Simulation summary

- Ba2Co(OH)6 in P21/c: r²SCAN+U and HSE06 strongest infrared line 3711 cm-1, strongest infrared line's intensity 574 km/mol, total infrared intensity 6187 km/mol, highest polar longitudinal frequency 3719 cm-1
- CaVO2 in R-3m: r²SCAN+U and HSE06 strongest infrared line 424 cm-1, strongest infrared line's intensity 1463 km/mol, total infrared intensity 2285 km/mol, highest polar longitudinal frequency 605 cm-1
- NaHg2O2I in P6222: r2SCAN meta-GGA strongest infrared line 593 cm-1, strongest infrared line's intensity 1036 km/mol, total infrared intensity 1840 km/mol, highest polar longitudinal frequency 629 cm-1
- CsNdHgSe3 in Cmcm: r²SCAN+rVV10 and r²SCAN strongest infrared line 114 cm-1, strongest infrared line's intensity 427 km/mol, total infrared intensity 1061 km/mol, highest polar longitudinal frequency 196 cm-1
- NiVF6 in P-1: r²SCAN+U and HSE06 strongest infrared line 572 cm-1, strongest infrared line's intensity 999 km/mol, total infrared intensity 3529 km/mol, highest polar longitudinal frequency 738 cm-1
- AgCuScF6 in C2/c: r²SCAN and HSE06 strongest infrared line 402 cm-1, strongest infrared line's intensity 540 km/mol, total infrared intensity 2499 km/mol, highest polar longitudinal frequency 599 cm-1
- HgZnSe2 in Pmn21: r²SCAN+rVV10 and r²SCAN strongest infrared line 150 cm-1, strongest infrared line's intensity 127 km/mol, total infrared intensity 739 km/mol, highest polar longitudinal frequency 229 cm-1
- Ni2FeGeO6 in P1: r²SCAN+U and HSE06 strongest infrared line 527 cm-1, strongest infrared line's intensity 1115 km/mol, total infrared intensity 7397 km/mol, highest polar longitudinal frequency 724 cm-1
- Al(SO4)(OH) in C2/c: r2SCAN meta-GGA strongest infrared line 1076 cm-1, strongest infrared line's intensity 1141 km/mol, total infrared intensity 5877 km/mol, highest polar longitudinal frequency 3755 cm-1